DFT results

monoclinic intermetallic Co₄NiPt₄Cu [Cm] was studied in PET-OMat-S (machine-learned potential), where its polycrystalline shear wave velocity equals 2.202 km/s and its Debye temperature derived from elastic moduli equals 312.1 K.
tetragonal hafnium niobium silver germanide HfNb₃Ag₄Ge₈ [I4mm] was studied in PET-OMat-S (machine-learned potential), where its polycrystalline shear wave velocity equals 2.198 km/s and its Debye temperature derived from elastic moduli equals 283.2 K.
Within MACE-MPA-0 (machine-learned potential), orthorhombic cesium actinium yttrium telluride Cs₂AcYTe₄ [Imm2] is found to have a polycrystalline shear wave velocity of 1.643 km/s and a Debye temperature derived from elastic moduli of 154.6 K.
triclinic zirconium titanium tantalum silicide Zr₃TiTa₆Si₈ [P1] was studied in MACE-MPA-0 (machine-learned potential), where its polycrystalline shear wave velocity equals 3.441 km/s and its Debye temperature derived from elastic moduli equals 446.6 K.
orthorhombic Mg₅ZnGeO₈ [Immm] was studied in rigid-ion Morse (force field), where its polycrystalline shear wave velocity equals 4.522 km/s and its Debye temperature derived from elastic moduli equals 692.5 K.
tetragonal intermetallic MnFe₂Ni₂ [P4/mmm] was studied in GGA-PBEsol (remark: doubtful: it relaxed to a cell whose proportions differ from the given one's by over 8%), where its polycrystalline shear wave velocity equals 3.635 km/s and its Debye temperature derived from elastic moduli equals 547.8 K.
Within MACE-MPA-0 (machine-learned potential), orthorhombic intermetallic PdCu₂Ag₆ [Immm] is found to have a polycrystalline shear wave velocity of 1.772 km/s and a Debye temperature derived from elastic moduli of 233.6 K.
triclinic MgHgZn₂TeSe₃ [P1] was studied in PET-MAD-S 1.6+D3(BJ) (machine-learned potential), where its polycrystalline shear wave velocity equals 1.902 km/s and its Debye temperature derived from elastic moduli equals 213.7 K.
Within PET-MAD-S 1.6 (machine-learned potential), monoclinic InGaB₃Sb₅ [Cm] is found to have a polycrystalline shear wave velocity of 2.795 km/s and a Debye temperature derived from elastic moduli of 325.8 K.
Within MACE-MPA-0 (machine-learned potential), monoclinic intermetallic Ir₅RhCo₈ [C2] is found to have a polycrystalline shear wave velocity of 3.010 km/s and a Debye temperature derived from elastic moduli of 428.4 K.
monoclinic Y₄N₂Br₃Cl₃ [Cm] was studied in SevenNet-l3i5+D3(BJ) (machine-learned potential), where its polycrystalline shear wave velocity equals 1.994 km/s and its Debye temperature derived from elastic moduli equals 228.6 K.
Within LDA, tetragonal niobium chromium iron boride Nb₄CrFeB₄ [P4/m] is found to have a polycrystalline shear wave velocity of 4.833 km/s and a Debye temperature derived from elastic moduli of 718.5 K.
Within MACE-MPA-0 (machine-learned potential), orthorhombic LaRuIrAsP [C222₁] (remark: doubtful: it relaxed to a cell whose proportions differ from the given one's by over 8%) is found to have a polycrystalline shear wave velocity of 2.015 km/s and a Debye temperature derived from elastic moduli of 255.5 K.
Within GGA-PBEsol, monoclinic InAl₃P₃As [Pm] is found to have a polycrystalline shear wave velocity of 3.390 km/s and a Debye temperature derived from elastic moduli of 400.4 K.
Within r²SCAN, monoclinic ScCuSeS [Cm] is found to have a polycrystalline shear wave velocity of 2.806 km/s and a Debye temperature derived from elastic moduli of 347.6 K.
Within GGA-PBEsol, RbCdSbBr3Cl3 [P1] is found to have a polycrystalline shear wave velocity of 1.117 km/s and a Debye temperature derived from elastic moduli of 114.7 K.
Within PET-OMat-S (machine-learned potential), monoclinic YLu₃S₄Te₂ [C2] is found to have a polycrystalline shear wave velocity of 2.082 km/s and a Debye temperature derived from elastic moduli of 224.8 K.
Within PET-OMat-S (machine-learned potential), tetragonal U₄Sb₄Bi₃As [I4̄2m] is found to have a polycrystalline shear wave velocity of 1.718 km/s and a Debye temperature derived from elastic moduli of 189.3 K.
Within PET-OMAD-S (machine-learned potential), orthorhombic Cs₄Ca₂Cl₄IBr₃ [Amm2] is found to have a polycrystalline shear wave velocity of 1.466 km/s and a Debye temperature derived from elastic moduli of 146.3 K.
trigonal Hg₈N₄ICl₃ [P3̄m1] was studied in GGA-PBEsol, where its polycrystalline shear wave velocity equals 1.186 km/s and its Debye temperature derived from elastic moduli equals 134.3 K.
monoclinic intermetallic Pd₆In₅Sn₃ [Cm] was studied in PET-OMAD-S (machine-learned potential), where its polycrystalline shear wave velocity equals 1.347 km/s and its Debye temperature derived from elastic moduli equals 166.0 K.
Within PET-OMAD-S (machine-learned potential), monoclinic MgPb₇Se₄S₄ [Cm] is found to have a polycrystalline shear wave velocity of 1.761 km/s and a Debye temperature derived from elastic moduli of 197.1 K.
Within PET-OMat-S (machine-learned potential), orthorhombic intermetallic FeCo₄Pd₄Pt [Pmm2] is found to have a polycrystalline shear wave velocity of 2.664 km/s and a Debye temperature derived from elastic moduli of 371.2 K.
CrCoPt2 [P4/mmm] was studied in r²SCAN (remark: doubtful: the cell isn't fully relaxed), where its polycrystalline shear wave velocity equals 1.948 km/s and its Debye temperature derived from elastic moduli equals 271.2 K.